Computed values

monoclinic ZrO2 (space group P2_1/c), La-Ta pair (La_Zr–Ta_Zr), charge +1, spin 1/2, about C1 symmetry, nucleus: Zr with 7 O at 2.01 to 2.71 Å, 2.71 Å from the atom with the most spin | PBEsol on HSE06 geometries (remark: hardly checked against measurements for such a metal; a lower, rearranged state exists; the isotropic part is numerically unsure by about 3 MHz; the isotropic part lacks core polarization) | isotropic ⁹¹Zr HFCC: 5.29 MHz
ordered Hf0.5Zr0.5O2 (space group Pc), Mg-Y pair (Mg_Hf–Y_Hf), polar orthorhombic phase, Hf and Zr in alternate (001) planes, charge 0, spin 1/2, about C1 symmetry, nucleus: Zr with 7 O at 2.05 to 2.27 Å, 2.09 Å from the atom with the most spin | DD-PBE0 on HSE06 geometries (remark: a lower, rearranged state exists; the isotropic part is numerically unsure by about 3 MHz; the isotropic part lacks core polarization) | isotropic ⁹¹Zr HFCC: 12.7 MHz